First-principles data

compound & symmetry & system & method & remark & result \\
\hline
Al$_2$Sr$_3$P$_4$ & C2/c & vacancy on the aluminum sublattice & hybrid DFT (HSE06) & - & charge-state transition level (3+/+) referenced to the VBM 0.44 eV; charge-state transition level (3+/+) under the CBM 1.53 eV; charge-state transition level (+/3-) referenced to the VBM 0.94 eV; charge-state transition level (+/3-) under the CBM 1.04 eV \\
Ba2Cu2Cd2S5 & C2/m & K on Ba's site & r2SCAN with HSE06 band edges & further charges may be stable & charge-state transition level (0/-) referenced to the VBM 0.32 eV; charge-state transition level (0/-) under the CBM 1.87 eV \\
AgMg$_4$Ca & Pmma & (101) surface plane, outermost layer Mg, subsurface Ca & DFT (r2SCAN) & - & work function Φ 3.23 eV \\
ZrAlSbO$_6$ & P4$_2$nm & (100) surface plane, outermost layer 3 O, subsurface AlZrSb, from the bulk band edges & DFT (r2SCAN) & - & CBM depth below vacuum 4.90 eV \\